gaseous WCl3Br⁻, quartet, anion of: bromotrichlorotungsten by PBE0-D3(BJ)//ωB97X-D3(BJ) (remark: the doublet is spin-contaminated, so the true gap may differ much) → ΔE$_{elec}$ (doublet − quartet) 0.35 eV